First-principles data

ordered Mg<sub>0.2</sub>Cd<sub>0.8</sub>Se (I-4), Li<sub>Cd</sub> center by r2SCAN+rVV10 with HSE06 band edges => number of unpaired electrons (q = +1) 0.00, number of unpaired electrons (q = 0) 1, number of unpaired electrons (q = -1) 0.00
V<sub>2</sub>Mg<sub>3</sub>O<sub>8</sub> (R-3m), antisite vanadium on the Mg sublattice by r2SCAN with HSE06 band edges => number of unpaired electrons (q = +3) 0.00, number of unpaired electrons (q = +2) 1, number of unpaired electrons (q = +1) 2, number of unpaired electrons (q = 0) 3
CdSe (P6<sub>3</sub>mc), Se<sub>i</sub> center by r2SCAN+rVV10 with HSE06 band edges => number of unpaired electrons (q = +2) 0.00, number of unpaired electrons (q = +1) 1, number of unpaired electrons (q = 0) 0.00
K3Zn2F7 (I4/mmm), Zn vacancy by r2SCAN with HSE06 band edges (remark: further charges may be stable) => number of unpaired electrons (q = -1) 1, number of unpaired electrons (q = -2) 0.00